DFT results

Within HSE06, In substituting for Au (site 6 of 7) in Au13Cu2 (P-1) (1 in 26) is found to have a density of states N(E) averaged over approximately EF ± 0.4 eV of 0.221 states/eV per atom.